With r2SCAN, we obtain for a (21-31)-oriented surface of hexagonal KAg3Au2 (space group P6/mmm, #191) a work function of 3.66 eV. With r2SCAN+rVV10, we obtain for a (112)-oriented surface of tetragonal ordered InAs0.5P0.5 (space group P-4m2, #115) an E_vac − E_VBM of 5.24 eV. With AMSET without the carriers' screening of phonons (r2SCAN's bands fitted to HSE06's, with spin-orbit coupling), we obtain for rhombohedral Sr3LaBi3 (space group R3c, #161) (temperature: 600, bands: hse06, carriers: electrons, doping: 19) an n-type Seebeck coefficient S (10¹⁹ cm⁻³, 600 K, AMSET) of -42 μV/K, a maximum n-type power factor at 600 K (AMSET) of 8.0 μW/(cm K²), an n-type PF_max at 600 K (AMSET, best axis) of 17.7 μW/(cm K²), a ratio of the maximum n-type power factor along the best axis to the worst-axis power factor at the same carrier concentration (AMSET, 600 K) of 5.9 and a ZT at optimal n-type doping (T = 600 K, assumed κ_L) of 0.37. Calculations on orthorhombic WCl2F (space group Cmcm, #63) with r2SCAN+U+rVV10 yield a net magnetic moment μ of 0.00 μB/atom. With Boltzmann transport with scattering in proportion to the density of states (r2SCAN's bands fitted to HSE06's, with spin-orbit coupling), we obtain for ScWB4 (space group Cmmm) (temperature: 600, bands: hse06) an undoped Seebeck coefficient at 600 K (scattering rate proportional to the DOS) of -68 μV/K. Calculations on a (100)-oriented surface of orthorhombic Sr2ZrO4 (space group Pbca, #61) with r2SCAN yield a γ_surf of 1.01 J/m2. Calculations on the (001) surface of Mo2TcSi (space group P42/mmc) with r2SCAN yield a γ_surf of 2.50 J/m2. Calculations on trigonal Tl2Sb3AsO12 (space group P312, #149) with G₀W₀@r2SCAN yield a G0W0 band narrowing at the Fermi level (r2SCAN starting point) of -4 %, a G0W0 occupied bandwidth (r2SCAN starting point) of 13.34 eV and a G0W0 quasiparticle weight at the Fermi level (r2SCAN starting point) of 0.57.